Computed values

SrTiSi3O9 (P-6c2), at 600 K | r²SCAN | third-order force as a percentage of the second-order force for classical thermal displacements: 19 | four-phonon share of heat-carrying phonon scattering in per cent: 15 | 100 × κ_C/(κ_P + κ_C): 42
monoclinic C10H10LiNO3 (C2, #5), free carriers (electrons) | HSE06 + SOC | Seebeck coefficient at 300 K and a carrier concentration of 1e+18 cm⁻³: -728 μV K⁻¹ | Seebeck coefficient at 300 K and a carrier concentration of 1e+19 cm⁻³: -530 μV K⁻¹ | Seebeck coefficient at 300 K and a carrier concentration of 1e+20 cm⁻³: -330 μV K⁻¹ | Seebeck coefficient at 300 K and a carrier concentration of 1e+21 cm⁻³: -121 μV K⁻¹
cubic In4AsP3 (P-43m, #215), free carriers (electrons) | PBEsol on HSE06 bands | all-valley density-of-states mass m_DOS at 300 K: 0.073 m0 | effective density of states N_eff at 300 K: 0.049 ×10¹⁹ per cm³ | modelled thermoelectric power at 1 × 10¹⁸ carriers/cm³ and 300 K: -130 μV K⁻¹ | highest model-predicted power factor (PF) at 300 K: 18 μW/(cm K²) | ion-clamped dielectric constant: 10.1 | low-frequency dielectric constant ε(0): 13.0
orthorhombic BaGa2B2O7 (Cmcm, #63), absolute temperature 300 K | r²SCAN | wavenumber below which vibrational modes carry 50% of the heat current: 56 cm⁻¹ | wavenumber below which vibrational modes carry 90% of the heat current: 205 cm⁻¹